r2SCAN with HSE06 band edges gives N_{S} in Cd3BeS4 (space group P-43m) (remark: further charges may be stable) a zero phonon line (electron capture at charge 0) of 1.99 eV, a relaxation energy (electron capture at charge 0) of 0.30 eV, a mean phonon energy (electron capture at charge 0) of 45 meV, a lower bound on the Huang Rhys factor (electron capture at charge 0) of 6.6, a classical barrier to nonradiative capture (electron capture at charge 0) of 2.44 eV and an emission peak if radiative (electron capture at charge 0) of 1.70 eV.
r2SCAN+rVV10 with HSE06 band edges gives Pm on Sb's site in ScSb3Te6 (space group R-3m) (in the growth that favours it most) a formation energy with Fermi level at valence band top (charge +2) of 1.41 eV and a formation energy with Fermi level at valence band top (charge 0) of 0.43 eV.
r2SCAN with HSE06 band edges gives Ga_{Sn} in BaGaSnH (space group P3m1) a transition level above valence band (0/-1) of 0.28 eV and a transition level below conduction band (0/-1) of 0.54 eV.
DFT (r2SCAN) gives the (110) surface of Au4Ga3 (space group I4/mmm) (ending in Au4Ga3 over Au4Ga3) a surface energy of 0.5 J/m².
hybrid DFT (HSE06) gives La interstitial migration in zircon-type HfSiO4 (space group I4_1/amd) (q = +3) a migration barrier (along [0 0 1]) of 1.93 eV.
r2SCAN with HSE06 band edges gives Vac_{S} in Sr2P2S6 (space group P2_1/c) (reduced coordinates (0.36, 0.5, 0.26), position 4e) (remark: further charges may be stable) a unpaired electrons (charge +2) of 0.00, a unpaired electrons (charge +1) of 1 and a unpaired electrons (charge 0) of 0.00.
r2SCAN with HSE06 band edges gives Vac_{Se} in defect chalcopyrite HgAl2Se4 (space group I-4) (at the chemical potential limit most favorable to the defect) a formation energy with Fermi level in mid gap of 1.69 eV.
DFT (r2SCAN) gives the (001) facet of Rh2O3(II) (top layer half a plane of O, then O and Rh) a tensile surface stress averaged over directions of 2.5 N/m.
DFT (r2SCAN) gives Vac_{O}× in BaIr2O6 (space group P-31m) (O-rich) a unrelaxed formation energy of 3.20 eV and a change of net moment of 0.0 μB.
r2SCAN with HSE06 band edges predicts that Sb_{Ge} in ZrGe2O6 (space group C2/c) has a transition level above valence band (+1/-1) of 3.38 eV and a transition level below conduction band (+1/-1) of 2.67 eV.
hybrid DFT (HSE06) predicts that the (10-1) surface of Sr3AlN3 (space group P21/c) (ending in 2 Sr over SrAl, from the bulk band edges) has an ionization energy of 2.1 eV.
r2SCAN with HSE06 band edges gives interstitial Zn in CaZnO2 (space group Pna21) (in the growth that favours it most) a formation energy with Fermi level at valence band top (charge +2) of -2.95 eV and a formation energy with Fermi level at valence band top (charge 0) of 3.11 eV.